* tetragonal HfSiO4 (hafnium orthosilicate) in I41/amd, Al_Si–Ti_Hf complex, charge 0, spin 1/2, about Cs symmetry, nucleus: Hf with 8 O at 2.10 to 2.41 Å, 2.41 Å from the atom with the most spin: PBEsol on HSE06 geometries net spin on the atom (in its Voronoi cell) -0.007 electrons
* o-hafnium dioxide in Pca21, Si_Hf–Ti_Hf complex, charge -3, spin 3/2, about C1 symmetry, nucleus: Si with 3 O at 1.67 to 1.70 Å, part of the defect, 3.24 Å from the atom with the most spin: r2SCAN on HSE06 geometries (remark: a state with opposed spins is lower; the ground state is unsure; the electron may be partly the host's own) net spin on the atom (in its Voronoi cell) 0.607 electrons
* zinc-blende gallium(III) phosphide in F-43m, Si_Ga–V_Ga complex, charge -1, spin 1/2, about C1 symmetry, nucleus: P with 3 Ga at 2.31 to 2.33 Å, 3.63 Å from the atom with the most spin: DD-PBE0 on HSE06 geometries net spin on the atom (in its Voronoi cell) 0.019 electrons
* HfZrO4 (hafnium zirconate) in Pc, La_Hf–V_O complex, polar orthorhombic phase, Hf and Zr in alternate (001) planes, charge -2, spin 1/2, on the O site with 2 Hf and 1 Zr at a mean 2.11 Å, about C1 symmetry, nucleus: Zr with 7 O at 2.04 to 2.33 Å, 6.19 Å from the atom with the most spin: DFT-HSE06 net spin on the atom (in its Voronoi cell) 0.086 electrons, net s spin on the atom (in its PAW sphere) 0.006 electrons, net p spin on the atom (in its PAW sphere) 0.001 electrons, net d spin on the atom (in its PAW sphere) 0.053 electrons
* wurtzite AlN in P63mc, Au on Al's site, charge 0, spin 1, about C1 symmetry, nucleus: Au with 4 N at 2.11 to 2.18 Å, part of the defect and with the most spin: DFT-HSE06 net spin on the atom (in its Voronoi cell) 0.627 electrons, net s spin on the atom (in its PAW sphere) -0.019 electrons, net p spin on the atom (in its PAW sphere) 0.082 electrons, net d spin on the atom (in its PAW sphere) 0.524 electrons
* 4H-carborundum, B_C–Ge_Si complex, 4H polytype, charge +1, spin 1, on the hexagonal site of Si and the quasi-cubic site of C, about C1 symmetry, nucleus: C with 4 Si at 1.88 to 1.90 Å, 3.04 Å from the atom with the most spin: r2SCAN on HSE06 geometries (remark: the ground state is unsure) net spin on the atom (in its Voronoi cell) 0.078 electrons
* hexagonal lanthanum(III) oxide, Hf_La–V_O complex, charge 0, spin 1/2, on the O site with 4 La at a mean 2.39 Å, about Cs symmetry, nucleus: La with 6 O at 2.37 to 2.79 Å, with the most spin, mean of 2 alike: r2SCAN on HSE06 geometries (remark: this charge is never the stable one) net spin on the atom (in its Voronoi cell) 0.137 electrons
* diamond cubic elemental silicon, Al_Si–Te_Si complex, charge 0, spin 1/2, about C3v symmetry, nucleus: Si with 4 Si at 2.35 to 2.36 Å, 5.77 Å from the atom with the most spin, mean of 3 alike: DD-PBE0 on HSE06 geometries (remark: the cell is far too small for this state) net spin on the atom (in its Voronoi cell) 0.004 electrons
* cubic C (carbon) in Fd-3m, Ge_C–N_C complex, charge 0, spin 1/2, about Cs symmetry, nucleus: C with 4 C at 1.54 to 1.55 Å, 2.52 Å from the atom with the most spin, mean of 2 alike: r2SCAN on HSE06 geometries net spin on the atom (in its Voronoi cell) 0.010 electrons
* alpha-quartz germanium oxide, Al_Ge–Si_Ge complex, charge 0, spin 1/2, about C1 symmetry, nucleus: Si with 4 O at 1.60 to 1.63 Å, part of the defect, 3.48 Å from the atom with the most spin: DFT-HSE06 (remark: HSE06, which gave the structure, may spread the hole too far) net spin on the atom (in its Voronoi cell) -0.001 electrons
* monoclinic gallia, Sr_Ga defect, charge +2, spin 3/2, on the Ga site with 6 O at a mean 2.00 Å, about Cs symmetry, nucleus: Ga with 4 O at 1.83 to 1.92 Å, 4.67 Å from the atom with the most spin, mean of 2 alike: PBEsol on HSE06 geometries (remark: a lower, rearranged state exists; a state with opposed spins is lower; the ground state is unsure) net spin on the atom (in its Voronoi cell) -0.002 electrons
* zircon-type ZrSiO4, F_O–Y_Zr complex, charge +1, spin 1/2, about C1 symmetry, nucleus: Si with 4 O at 1.62 to 1.66 Å, 3.03 Å from the atom with the most spin: r2SCAN on HSE06 geometries net spin on the atom (in its Voronoi cell) -0.005 electrons
* zinc-blende gallium(III) arsenide, N_As–Sn_Ga complex, charge 0, spin 1/2, about C3v symmetry, nucleus: Sn with 1 N at 2.37 Å and 3 As at 2.67 to 2.68 Å, part of the defect, 2.37 Å from the atom with the most spin: DFT-HSE06 net spin on the atom (in its Voronoi cell) 0.196 electrons, net s spin on the atom (in its PAW sphere) 0.177 electrons, net p spin on the atom (in its PAW sphere) 0.012 electrons, net d spin on the atom (in its PAW sphere) 0.004 electrons, net f spin on the atom (in its PAW sphere) 0.004 electrons
* bixbyite indium sesquioxide in Ia-3, Mo_In–F_i complex, charge 0, spin 1, on the In site with 6 O at a mean 2.19 Å, about C1 symmetry, nucleus: In with 6 O at 2.13 to 2.22 Å, 3.35 Å from the atom with the most spin: r2SCAN on HSE06 geometries net spin on the atom (in its Voronoi cell) 0.007 electrons
* monoclinic ZrO2 in P21/c, Cl on O's site next to Nb on Zr's site, charge +1, spin 1/2, on the O site with 3 Zr at a mean 2.09 Å, about C1 symmetry, nucleus: Cl with 1 Nb at 2.37 Å, 2 Zr at 2.45 to 2.62 Å and 3 O at 2.63 to 2.70 Å, part of the defect, 2.37 Å from the atom with the most spin: DD-PBE0 on HSE06 geometries net spin on the atom (in its Voronoi cell) 0.024 electrons
* α-quartz silicon dioxide in P3221, Hf_Si–Sn_Si complex, charge +1, spin 1/2, about C1 symmetry, nucleus: Si with 4 O at 1.59 to 1.63 Å, 3.71 Å from the atom with the most spin, mean of 2 alike: r2SCAN on HSE06 geometries net spin on the atom (in its Voronoi cell) 0.000 electrons